DFT results

monoclinic HfO2, C_O-Sr_Hf associate, charge +2, on the O site with 3 Hf at 2.04 to 2.14 Å, atom: Sr with 7 O at 2.27 to 3.00 Å, part of the defect; HSE06 ΔSCF on r2SCAN geometries (remark: such values missed their lab check, which had only other elements); Sr 3d core-level shift with respect to Sr_Hf in the -2 charge state: 2.33 eV